Task: estimate the rev-vdW-DF2 result for the H(ads) layer on the Mo/Si-terminated (110) facet of tetragonal MoSi2 (1.25 nm² cell) (remark: the surface itself rearranges).
Answer: Φ(θ = 16.8 nm⁻²) 4.65 eV and average QTAIM (Bader) charge per adsorbate at 16.8 nm⁻² -0.39 e

Task: estimate the rev-vdW-DF2 result for CH3 adsorbed on the Si-terminated C54 TiSi2(111) surface.
Answer: d_min(C–Si), adsorbate C to surface Si 1.91 Å and d_max(C-H) within the adsorbate 1.12 Å

Task: estimate the HSE06 result for a Na atom occupying a Hf lattice site in monoclinic HfO2 (charge -2, spin 1/2, about C1 symmetry, nucleus: O with 2 Hf at 2.04 to 2.10 Å, 1 O at 2.15 Å and 1 Na at 2.36 Å, with the most spin) (remark: this charge is never the stable one).
Answer: ¹⁷O principal hyperfine coupling constant (smallest in magnitude) 70.6 MHz, ¹⁷O principal hyperfine coupling constant (middle by magnitude) 72.9 MHz, ¹⁷O HFC principal value Aii (greatest in magnitude) -259 MHz and core-polarisation term of the isotropic ¹⁷O HFCC 95.0 MHz

Task: estimate the optB88-vdW//rev-vdW-DF2 result for CN adsorbed on the ScSi (010) face terminated by scandium and silicon (c axis shortest, b axis longest) (remark: the same calculation in rev-vdW-DF2 missed its lab check; the program warned about an electronic state).
Answer: formation energy w.r.t. CH4(g) + NH3(g) + H2(g) 1.00 eV

Q: What does ωB97M-V//r²SCAN+rVV10 with a CCSD(T) cluster correction give for the reaction Si3H8(g) + H* → SiH3* + Si2H6(g) (exchange with a surface group; the two bonds swap partners) at a surface Ge atom on Ge(111):H (1.25 nm² cell) (remark: not checked against measurements)?
A: The activation energy from the adsorbed state is 2.41 eV, the saddle-point energy relative to the separated reactants is 2.01 eV, the Ea,rev (from adsorbed products) is 2.71 eV and the energetic span of the reaction path, desorption included (largest rise from any state to a later one) is 2.41 eV.

Task: estimate the r²SCAN+rVV10 result for phosphorus-doped 2H-WS2 (P63/mmc) at a doping level of 7.7×10²⁰ atoms/cm³ (2.08% S-site substitution) (bulk layered crystal, periodic array of neutral dopants, at the undoped r2SCAN+rVV10 lattice) (remark: not checked against measurements).
Answer: mean stress-free linear lattice strain -0.162 %, c-axis strain εc for an unconstrained cell -0.845 %, linear strain transverse to c on releasing the cell constraint 0.180 %, dopant lattice expansion coefficient β = (Δa/a)/N -2.11 Å³ and calculated ΔEg from dopant-induced strain only -0.046 eV

Task: estimate the LDA result for Ga- and Ta-codoped o-Hf0.5Zr0.5O2 (Pca2₁), Ga at 6.25% and Ta at 6.25% of the cation sublattice (stress-free, one quasi-random Hf14Zr14Ga2Ta2O64 cell, uniform polarization reversal with the polar and spacer layers swapping roles) (remark: not checked against measurements).
Answer: energy of the switched state relative to the initial state, with the dopant sites unchanged 8.4 meV per formula unit and switched charge density along c divided by two (Ps) 53.1 μC cm⁻²

Q: What does transition-state theory on r²SCAN-D4//PBE0-D3(BJ) give for the gas-phase reaction ZnMe(NHEt) → ZnMe(NH2) + C2H4 (remark: not checked against measurements)?
A: The log10(k∞/s⁻¹) at 200 °C is -14.6, the log10(k∞/s⁻¹) at 300 °C is -9.7 and the log10(k∞/s⁻¹) at 400 °C is -6.2.